First-principles data

a-GaZnO (Ga:Zn = 5:1), O atom (bonded to 2 Ga and 2 Zn; 3.38 Å from the defect) at interstitial H (charge -1; as a hydroxyl; nearest metals Ga at 2.4 Å, Ga at 2.5 Å, Zn at 2.8 Å, Ga at 2.9 Å and Ga at 3.0 Å) / r²SCAN (remark: such values missed their lab check; a learned potential made the glass; metals trap two of the electrons; includes a lasting rearrangement of the glass; the sign means little, as η is near 1) / quadrupole coupling C_Q of ¹⁷O: 3.20 MHz / field-gradient asymmetry η: 0.95
aqueous-phase scission of the silicon–nitrogen bond in SiF3-N(CH3)2 (a molecular model for SiCN) by H3PO4, 3 additional explicit water molecules, 1 M etchant, associative mechanism / PBE0-D3(BJ)/SMD//B3LYP-D4 (remark: this method missed its lab check; the change with temperature is unreliable; another path, with a much lower barrier, may be taken instead; rough, as its top isn't a saddle; ωB97M-V's Si-N barriers are far below those from measured etch rates) / log10 of the Eyring rate per bond in s⁻¹ (80 °C, 1 mol/L of etchant): 3.7 / log10 of the Eyring rate per bond in s⁻¹ (160 °C, 1 mol/L of etchant): 5.6